Simulation summary

gas-phase reaction MoO2Br2 + Si(OSiH3)3 → MoOBr2 + Si(O)(OSiH3)3, second reactant: a molecular model of an E′ centre, which is a threefold Si with an unpaired electron; surface modeled: silica by collision-limit rate theory on PW6B95-D3(BJ)//ωB97X-D3(BJ) (remark: not checked against measurements; no saddle was found, and the real rate may be far lower; the pair has a much lower bound form, so the molecule may stay on the site instead; the pair may be trapped as a complex) => log10 of an upper limit on the rate constant (cm³ molecule⁻¹ s⁻¹) at 100 °C in the high-pressure limit -19.9, log10 of an upper limit on the rate constant (cm³ molecule⁻¹ s⁻¹) at 200 °C in the high-pressure limit -17.4, log10 of an upper limit on the rate constant (cm³ molecule⁻¹ s⁻¹) at 300 °C in the high-pressure limit -15.8, log10 of an upper limit on the rate constant (cm³ molecule⁻¹ s⁻¹) at 400 °C in the high-pressure limit -14.7
hydroxylated α-quartz SiO<sub>2</sub>(0001) (9.7 geminal silanols/nm²), ordered monolayer of the silanetriol C2H8O3Si (O-H* + R-Si(OH)3 → O-Si(OH)2R* + H2O, R = ethyl), coverage 4.87 molecules nm⁻², 1 per surface cell by optB88-vdW on rev-vdW-DF2 geometries (remark: not checked against measurements; the silanes aren't cross-linked) => reaction energy per molecule relative to the uncoated surface and gas-phase molecules (negative = favorable) -0.72 eV